- baddeleyite-type HfO2, carbon substituting for oxygen next to sulfur substituting for oxygen, charge -1, spin 1/2, on the O site with 4 Hf at a mean 2.20 Å and the O site with 3 Hf at a mean 2.08 Å, about C1 symmetry, nucleus: Hf with 6 O at 2.08 to 2.31 Å and 1 C at 2.17 Å, 2.17 Å from the atom with the most spin: DD-PBE0 on HSE06 geometries (remark: this charge is never the stable one; the isotropic part lacks core polarization) isotropic component of the ¹⁷⁷Hf hyperfine tensor 186 MHz, axial part (A∥ − A_iso)/2 of the ¹⁷⁷Hf hyperfine tensor 14.3 MHz
- ordered Hf0.5Zr0.5O2 (Pc, #7), gallium substituting for hafnium next to tantalum substituting for hafnium, polar orthorhombic phase, Hf and Zr in alternate (001) planes, charge -1, spin 1/2, about C1 symmetry, nucleus: Hf with 7 O at 2.04 to 2.26 Å, 3.77 Å from the atom with the most spin: DD-PBE0 on HSE06 geometries (remark: hardly checked against measurements for such a metal; the isotropic part lacks core polarization) isotropic component of the ¹⁷⁷Hf hyperfine tensor 2.53 MHz, axial part (A∥ − A_iso)/2 of the ¹⁷⁷Hf hyperfine tensor 0.41 MHz